Calculated properties

formula  system  method  remark  Hill-averaged bulk modulus [GPa]  VRH shear modulus [GPa]
polar orthorhombic (space group No. 29, Pca2_1) HfO2 containing W on 12.5% of cation sites and compensating cation-site vacancies on 6.25% of cation sites  stress-free, one quasi-random Hf26W4O64 cell  DFT (LDA)  not checked against measurements; uncertain, as one strain is very soft  165  92
La–Ti co-doped polar o-phase Hf0.5Zr0.5O2 (Pca2_1) with La on 6.25% and Ti on 3.12% of cation sites, compensated by vacancies on 1.56% of O sites  stress-free, one quasi-random Zr15Hf14La2TiO63 cell  hybrid DFT (HSE06)  not checked against measurements  174  93
tetragonal (P42/nmc) HfO2:Zn with Zn at a cation-site fraction of 9.38% and compensating V_O at an O-site fraction of 4.69%  stress-free, one quasi-random Hf29Zn3O61 cell  r2SCAN+rVV10  not checked against measurements; the tetragonal cell is distorted, and is tetragonal only on average  218  90
monoclinic (P21/c) HfO2 with Mo on 6.25% of the cation sites and compensating vacancies on 3.12% of the cation sites  stress-free, one quasi-random Hf29Mo2O64 cell  r2SCAN+rVV10  not checked against measurements  176  97
tetragonal (P42/nmc) phase of Hf0.5Zr0.5O2 with cation-site Gd on 3.12% of cation sites and anion-site F on 1.56% of anion sites  stress-free, one quasi-random Zr16Hf15GdO63F cell  r2SCAN+rVV10  not checked against measurements  193  71
monoclinic ZrO2 of space group P21/c doped with La (6.25% of cation sites) and Ce (3.12% of cation sites), compensated by vacancies on 1.56% of O sites  stress-free, one quasi-random Zr29La2CeO63 cell  r2SCAN+rVV10  not checked against measurements  153  86
layer-ordered lanthanum-substituted ZrO2 in the polar oIII phase (Pca2_1, 12.5 cat.% dopant filling consecutive cation planes in turn normal to a, compensated by V_O on 3.12% of the O sublattice)  stress-free, Zr28La4O62 cell  r2SCAN+rVV10  not checked against measurements; a more distorted form of the stress-free polar phase is lower  175  75
polar orthorhombic (Pca21) HfO2 with Zr on 25% of the cation sites, with the dopants filling adjacent cation planes in turn, normal to the polar phase's c axis  stress-free, Hf24Zr8O64 cell  DFT (PBEsol)  not checked against measurements  218  111
La-doped polar orthorhombic Hf0.5Zr0.5O2 (Pca2₁) with La on 12.5% of cation sites and charge-compensating vacancies on 3.12% of O sites  stress-free, one quasi-random Hf14Zr14La4O62 cell  DFT (PBEsol)  not checked against measurements  190  80
polar orthorhombic (Pca21) ZrO2 with Gd on 6.25% of the cation sites and Nb on 6.25% of the cation sites  stress-free, one quasi-random Zr28Gd2Nb2O64 cell  hybrid DFT (HSE06)  not checked against measurements  194  102
monoclinic ZrO2 of space group P21/c doped with Gd (12.5% of cation sites) and Ge (6.25% of cation sites), compensated by vacancies on 3.12% of O sites  stress-free, one quasi-random Zr26Gd4Ge2O62 cell  r2SCAN+rVV10  not checked against measurements  182  77
Eu-doped polar orthorhombic HfO2 (Pca2₁) with Eu on 6.25% of cation sites and charge-compensating vacancies on 1.56% of O sites  stress-free, one quasi-random Hf30Eu2O63 cell  r2SCAN+rVV10  not checked against measurements  216  109
Lu-doped polar orthorhombic HfO2 (Pca2₁) with Lu on 6.25% of cation sites and charge-compensating vacancies on 1.56% of O sites  stress-free, one quasi-random Hf30Lu2O63 cell  r2SCAN+rVV10  not checked against measurements  223  112
Mg,Ta-codoped polar orthorhombic ZrO2 (Pca2₁) with 3.12% Mg and 6.25% Ta on the cation sites  stress-free, one quasi-random Zr29Ta2MgO64 cell  hybrid DFT (HSE06)  not checked against measurements  199  106
tetragonal (P42/nmc) ZrO2 co-doped with 3.12 at.% Gd and 3.12 at.% Ta (cation basis)  stress-free, one quasi-random Zr30GdTaO64 cell  r2SCAN+rVV10  not checked against measurements  192  60
Al–Gd co-doped polar o-phase ZrO2 (Pca2_1) with Al on 6.25% and Gd on 6.25% of cation sites, compensated by vacancies on 3.12% of O sites  stress-free, one quasi-random Zr28Al2Gd2O62 cell  hybrid DFT (HSE06)  not checked against measurements; a more distorted form of the stress-free polar phase is lower  174  79